crystal & space group & system & theory & remark & result \\
\hline
(10-10) In2Rh3Mg surface & P-3m1 & 11.6 Å slab & r2SCAN+D3(BJ)-ATM & - & surface energy 2.14 J/m² \\
FeIrCaGe2 & I-4m2 & Zn_Fe defect, 1 of 5 replaced & DFT (r2SCAN) & - & lattice constant a 4.072 Å; lattice constant c 10.67 Å; mean distance from the doped site to its 4 nearest neighbours 2.490 Å; change in volume per atom 0.617 % \\
NbS2 & P-6m2 & sheet, 2 layers & DFT-LDA & - & work function 6.35 eV \\
ZrLu2O5 & Cmcm & - & SevenNet-l3i5 (machine-learned potential) & - & shear modulus (Hill average) 54.05 GPa; Young's modulus (Hill average) 144.7 GPa; Poisson's ratio (Hill average) 0.339; longitudinal speed of sound in a polycrystal 5.572 km/s; transverse speed of sound in a polycrystal 2.752 km/s; elastic Debye temperature 371.6 K \\
PdPt7Zn3 & Cm & - & PET-OMAD-S (machine-learned potential) & - & shear modulus (Hill average) 55.13 GPa; Young's modulus (Hill average) 152.1 GPa; highest zone-centre vibration of the computed cell 203.8 cm⁻¹; energy of mixing from Pd8Zn3 and Pt8Zn3 in the C2/m structure -5.135 meV/atom; Poisson's ratio (Hill average) 0.379; longitudinal speed of sound in a polycrystal 4.037 km/s \\
GaInZrSc & P4mm & - & DFT (r2SCAN) & doubtful & mean Fermi velocity 2.704 10⁵ m/s \\
(11-20) Ga2Pd2ScY surface & P-3m1 & 8.8 Å slab & WC & doubtful: it includes the strain energy of another functional's geometry & surface energy 1.69 J/m² \\
Bi3Ca5O12 & P-62m & neutral Ca_Bi defect, 40-atom supercell & DFT (r2SCAN) & - & density of states within about 0.4 eV of the Fermi level 0.258 states/eV per atom \\
Al2Ag2Co & R3m & - & EAM (force field) & - & shear modulus (Hill average) 39.54 GPa; Young's modulus (Hill average) 106.9 GPa; elastic constant C11 197.4 GPa; elastic constant C12 100.7 GPa; elastic constant C13 82.96 GPa; elastic constant C33 164.1 GPa \\
(100) ordered CdS0.2Se0.8 surface & I-4 & 19.1 Å slab & HISS & - & ionization potential 6.48 eV \\
(110) Ga2MoTi3 surface & P4/mmm & 4.5 Å slab & hybrid DFT (HSE06) & - & work function 4.72 eV \\
Mn3Au4 & I4/mmm & (110) surface, 11.7 Å film & DFT (r2SCAN) & not the ground state & work function 4.54 eV \\
UBaSi2O8 & Cmcm & - & PBEsol+SOC & - & calculated widest gap near the Fermi level 2.139 eV; calculated gap between filled and empty levels 2.139 eV \\
MgBe2P2 & P-3m1 & (11-20) surface, 7.3 Å film & BLYP & - & electron affinity 3.33 eV \\
Na2TaVSe4 & P-6m2 & (11-20) surface, 6.9 Å film & DFT (r2SCAN) & - & surface energy 0.78 J/m² \\
PdSeO3 & - & H substituting for O (3-fold site) in a sheet, 1 in 18 & DFT (r2SCAN) & doubtful & ionization potential 5.26 eV \\